Q: What does HSE06 give for NbRu4CuAl4 (space group Amm2)?
A: The density of electronic states g(E) within roughly 0.2 eV on either side of the Fermi level is 0.193 states/eV per atom.